First-principles data

With ωB97M-V//r2SCAN+rVV10, we obtain for H2S/α-cristobalite SiO2(101), single-silanol density 4.9 nm⁻² (non-dissociative adsorption, θ = 0.61 nm⁻²) (remark: the same calculation in r2SCAN+rVV10 missed its lab check) an adsorption energy (negative if bound) of -0.37 eV.
With r2SCAN-D4/SMD//B3LYP-D4 with no outer waters, we obtain for the aqueous conversion of [Ga(C6H6O7)(H2O)4]⁺ (octahedral, singlet, ligand bound by 1 alcohol O and 1 carboxyl O, protonated at carboxyl O ×2) to [Ga(C6H6O7)(H2O)3]⁺ (octahedral, singlet, ligand bound by 1 alcohol OH and 2 carboxyl O, protonated at carboxyl O and coordinated alcohol O) (balanced by liquid water; ligand, in any protonation state: citrate) (remark: not checked against measurements) a standard Gibbs energy change at 25 °C of 2.2 kJ/mol.
Calculations on O_i defect in amorphous In-Ga oxide, cation ratio In:Ga = 1:5 (site whose q = 0 optimized structure is a peroxide, cation distances 1.89 Å (Ga) and 2.19 Å (In) for one O, 1.92 and 1.99 Å (both Ga) for the other) with HISS (remark: a learned potential made the glass; not checked against measurements, and a related check on crystals missed; a single hole may be bound too weakly; one site in one model; a lower form of another sort isn't counted) yield an effective correlation energy U of -0.99 eV.
With r2SCAN+rVV10//rev-vdW-DF2, we obtain for the surface reaction HCN_ads → CH_ads + N_ads on Ru(0001) with 5.9 × 10¹⁴ cm⁻² of preadsorbed N (slab cell with a surface area of 1.02 nm²) (remark: the same calculation in rev-vdW-DF2 missed its lab check on clean surfaces' barriers; the barrier may be too high, as the path starts above the reactants' lowest state) an activation barrier from the adsorbed reactant of 1.27 eV, a reverse activation barrier from the separately adsorbed products of 1.61 eV and an energy of the transition state less that on the clean surface, both relative to the gas of 1.51 eV.
Calculations on gaseous CoMe(CO) (name: carbonyl(methyl)cobalt) with ωB97M-V//ωB97X-D3(BJ) yield a Co 3d share of the orbital emptied by vertical ionization of 92 % and a root-mean-square radius of the orbital emptied by vertical ionization of 0.9 Å.
With r2SCAN with semicore states, we obtain for an O atom (bonded to 2 In and 2 Zn at 2.02 to 2.18 Å) in amorphous ternary oxide containing indium and zinc in a mole ratio of 1 to 1 (quenched, defect-free, sample ID 4) (remark: such values missed their lab check; a learned potential made the glass) a quadrupole coupling C_Q of ¹⁷O of -2.37 MHz.
With ωB97X-D3(BJ), we obtain for the gas-phase abstraction InF3 + SiH3 → InF2 + SiH3F a In-F distance (reacting bond in the first reactant) of 1.92 Å, a In-F Mayer bond order (reacting bond in the first reactant) of 0.91 and a Hirshfeld charge on the In in the first reactant of 0.99 e.
Calculations on the first transition state in the aqueous cleavage of the Si-Si bond of SiH2(OH)-Si(OH)3 (a cluster model of silicon) by HF (3 further explicit waters, etchant at 1 mol/L, associative path; at this point: Si-F forms and 2 H transfers) with ωB97M-V/SMD//B3LYP-D4 yield a Si-Si Wiberg bond order (bond to the leaving group) of 0.87, an intrinsic atomic orbital charge on the central Si of 0.78 e, an intrinsic atomic orbital charge on the leaving Si of 1.52 e and a Si-F Wiberg bond order (forming bond) of 0.09.
With r2SCAN meta-GGA, we obtain for a Ga atom (bonded to 4 O; 3.71 Å from the defect) at an O vacancy (charge 0; the missing O was bonded to 1 In, 1 Ga and 2 Zn; nearest metals Ga at 1.7 Å, Zn at 1.9 Å, Zn at 2.0 Å, In at 2.9 Å and Ga at 3.2 Å) in amorphous In-Ga-Zn-O (In:Ga:Zn = 4:2:3) (remark: not checked against measurements; a learned potential made the glass; with the core hole its sign may differ) an initial-state Ga 1s binding-energy shift (relative to its element's mean in the defect-free film) of -0.21 eV and an initial-state Ga 1s binding-energy shift (relative to the same atom without the defect) of 0.16 eV.
With r2SCAN meta-GGA, we obtain for a substitutional germanium atom paired with an interstitial nitrogen atom (Ge_{Si}–N_{i}) in diamond cubic Si (q = +1) (remark: such values missed their lab check; one k-point can split like atoms by about 0.3 eV; the frozen core may make Si's shifts 10 to 20% too large) an initial-state Si 2p binding-energy shift from the perfect crystal (mean over 2 atoms 4.3 Å from the defect's centre) of 0.38 eV, an initial-state Si 2p binding-energy shift from the perfect crystal (mean over 2 atoms 4.5 Å from the defect's centre) of 0.17 eV, an initial-state Si 2p binding-energy shift from the perfect crystal (mean over 2 atoms 4.8 Å from the defect's centre) of 0.13 eV and an initial-state Si 2p binding-energy shift from the perfect crystal (one atom 5.4 Å from the defect's centre) of 0.52 eV.
Calculations on CpH* on Ir(111) with detailed balance with unit sticking on rev-vdW-DF2 (remark: this method missed its lab check on binding energies) yield a log10 of the desorption rate constant in s⁻¹ (200 °C) of -7.1, a log10 of the desorption rate constant in s⁻¹ (300 °C) of -2.6 and a log10 of the desorption rate constant in s⁻¹ (400 °C) of 0.5.
Calculations on Al substituting for Si at the Σ5 (310)[001] symmetric tilt grain boundary in fluorite CoSi2 (1.12 solute atoms/nm²) with PBEsol + Landauer transport (remark: the same calculation in r2SCAN missed its lab check on pure metals' clean boundaries; a lower structure may exist; may not be converged) yield a specific resistance added to the clean boundary's of 0 fΩ m², a specific resistance of 2.23 fΩ m², a mean electron reflection probability of 64.3 % and a Landauer conductance per area of 0.2886 ×10¹⁵ S/m².
With HSE06 on r2SCAN+rVV10 geometries, we obtain for wurtzite GaN with In on 8.33% of the cation sites ((0001) film at 0% biaxial strain, one quasi-random Ga44In4N48 cell) (remark: this method missed its lab check) a calculated band gap (counting any defect levels) of 2.93 eV.
Calculations on an O atom (bonded to 2 In, 1 Ga and 1 Zn; 3.61 Å from the defect) at interstitial H (charge -1; as a hydroxyl; nearest metals Ga at 2.4 Å, In at 2.5 Å, Zn at 2.6 Å, In at 2.7 Å and Zn at 2.7 Å) in amorphous InGaZnO4 (cooled at 270 K/ps) with HSE06 on r2SCAN geometries (remark: such values missed their lab check; a learned potential made the glass; it may ionize in a larger cell; metals trap two of the electrons, and in HSE06 such forms are almost never as stable as charge +1; includes a lasting rearrangement of the glass) yield a quadrupole coupling C_Q of ¹⁷O of -1.37 MHz.
Calculations on a vacancy of Ga in β-Ga2O3 [C2/m] (on the Ga site with 4 O neighbours at a mean 1.84 Å, net spin 2 μB at charge -1 and 1 μB at charge -2, in a metastable form at charge -1) with HISS (remark: one charge is never the lowest (negative U); such values missed their lab check) yield an emission width at 0 K (electron capture at charge -1) of 0.62 eV.
With PBEsol on r2SCAN geometries, we obtain for an interstitial gold atom (Au_{i}) in Mo2N [No. 141] (remark: not checked against measurements; the host's order may not be its lowest; the perfect host can distort, which makes this less sure; a lower, rearranged form of the interstitial may be missing) a solution energy (against bulk Au) of 5.67 eV.
Calculations on one W atom on free-standing monolayer 1H-MoS2 with two S vacancies, one in each face and as close as they can be, at 4% biaxial tension (where it lands, in a periodic sheet of 79 atoms) with r2SCAN+rVV10 yield a highest filled level relative to the vacuum (on the atom's side) of -5.62 eV and a lowest empty level relative to the vacuum (on the atom's side) of -5.05 eV.
Calculations on an O atom (bonded to 2 In and 2 Zn; to 2 In and 1 Zn without the defect; 3.82 Å from the defect) at interstitial H (charge -1; as a hydroxyl; nearest metals Ga at 2.4 Å, Ga at 2.5 Å, Zn at 2.6 Å, Zn at 2.7 Å and In at 2.8 Å) in amorphous In-Ga-Zn-O (In:Ga:Zn = 1:3:2) with r2SCAN meta-GGA (remark: not checked against measurements; a learned potential made the glass; metals trap two of the electrons, and in HSE06 such forms are almost never as stable as charge +1; without the cell's charged background, about 0.2 eV higher per unit of positive charge; with the core hole its sign may differ) yield an initial-state O 1s binding-energy shift (relative to its element's mean in the defect-free film) of 0.30 eV and an initial-state O 1s binding-energy shift (relative to the same atom without the defect) of 0.61 eV.
With r2SCAN+rVV10, we obtain for zinc blende AlN doped with 16.7% B on the cation sites (zero pressure, one Al40B8N48 SQS) (remark: not checked against measurements) an energy relative to the wurtzite phase of 45.5 meV per formula unit.
With scalar-relativistic r2SCAN, we obtain for a single gas-phase pair of neutral Fe and Y atoms (lowest state found, V(r)/(Z_1Z_2e²/4πε_0r)) (remark: not checked against measurements) a screening function (0.25 Å apart) of 0.177, a screening function (0.3 Å apart) of 0.141, a screening function (0.35 Å apart) of 0.109, a screening function (0.4 Å apart) of 0.0860, a screening function (0.45 Å apart) of 0.0695 and a screening function (0.5 Å apart) of 0.0565.
With r2SCAN-D4//ωB97X-D3(BJ), we obtain for the gas-phase reaction Si(OCH3)3(CH2CH2CH3) + Si(CH3)(OSiH3)3 → Si(CH3)(OCH3)2(CH2CH2CH3) + Si(OCH3)(OSiH3)3 (second reactant: a molecular model of a methyl; surface modeled: a low-k organosilicate) (remark: not checked against measurements) an activation enthalpy at 298 K (from separated reactants, singlet path) of 198.4 kJ/mol.
With RPBE//r2SCAN+rVV10, we obtain for the reaction PH3(g) → PH2* + H* (dissociative adsorption) at two neighbouring rebonded atoms at a step's foot (bare Ge and bare Ge) on otherwise H-covered Si(001)-2×1 with rebonded SB steps (4.73 nm² cell) (remark: not checked against measurements) an adsorption energy before reaction (negative if bound) of -0.58 eV and a reaction energy (from the separated reactants to the product) of -1.48 eV.
Calculations on a C atom (in C2H5S; bonded to 3 H and C) of reacted EtSH (split into C2H5S (on Al) and H (on N)) on clean AlN(10-10) (coverage 1.08 × 10¹⁴ cm⁻²) with r2SCAN+rVV10 (remark: other products may be lower) yield a bond length C-H of 1.09 Å, a bond length C-C of 1.52 Å and a height above the adsorbate-free surface's top heavy atom of 3.3 Å.
With PBE0-D4//rev-vdW-DF2, we obtain for crystalline Ga2(NiPr2)2H4 (molecular crystal, C2/c symmetry, primitive-cell Z = 2, hypothetical structure with the Al analogue as template) (remark: the same calculation in rev-vdW-DF2 missed its lab check on differences between like compounds; melting and decomposition are ignored; this method overstates metal-organics' vapor pressures, on average over tenfold; a very soft mode may overstate the entropy and pressure) a log10 of the vapor pressure in Pa (25 °C) of -1.8, a log10 of the vapor pressure in Pa (100 °C) of 1.8, a log10 of the vapor pressure in Pa (150 °C) of 3.5, a log10 of the vapor pressure in Pa (200 °C) of 4.8 and a sublimation temperature at a vapor pressure of 1 Torr of 382 K.